fcc Cu(111)/tetragonal Sn(100) was studied in r2SCAN+rVV10, where its ideal work of separation (W$_{sep}$) equals 2.07 J/m2, its shortest film–substrate distance equals 2.58 Å and its work function difference (Cu minus Sn) equals 0.916 eV.
cubic TiN(100)/defect chalcopyrite ZnAl$_{2}$Te$_{4}$(100) was studied in r2SCAN+rVV10 (remark: this method failed a lab check: work of separation), where its ideal work of separation (W$_{sep}$) equals 0.436 J/m2.